Calculated properties

Compound, Space group, Case, Functional, Remark, Result
Cd7Se2Te5, R3m, "gold atom occupying a cadmium lattice site (site 4 of 7), on 1 of 21 sublattice sites", r²SCAN+rVV10, "doubtful: the moment doesn't fit the electron count, so bands are partly filled on this k-mesh", net spin moment of the cell 0.559 μB; largest spin moment on one atom 0.100 μB
HfTa2TiSe8 (hafnium tantalum titanium selenide), -, "phosphorus atom occupying a selenium lattice site (site 1 of 8) in a sheet, on 1 of 32 sublattice sites", HSE06, "doubtful: the cells may differ in a second way, such as a distortion that only some of them made, so their differences needn't come from the stated change", work function 5.1 eV
intermetallic Sc2Pd5Al, Pbam, -, r²SCAN+SOC, -, density of states within about 0.4 eV of the Fermi level 0.507 states/eV per atom
intermetallic SrLa4Ag5, -, "slab model of the (110) surface, approx. thickness 8 Å, Zn instead of the outermost Ag", HSE06, -, work function 3.0 eV
Bi3SbW2O12, Cm, -, PBEsol, -, density 8.902 g/cm³; mean distance to the nearest neighbour 2.033 Å; lattice constant a 16.02 Å; lattice constant b 3.803 Å; lattice constant c 8.152 Å; β of the conventional cell 100.7 °
BeHgZnTe3 (beryllium mercury zinc telluride), Imm2, "(010) surface plane, d_slab = 8.5 Å", PBEsol, -, surface energy 0.3 J/m²
AgInHfS3, Cmcm, "(010) surface, 15.0 Å film", r2SCAN, -, ionization potential 5.1 eV
BeGeSb2, I-42d, -, r2SCAN, -, lattice constant a 5.868 Å; lattice constant c 11.79 Å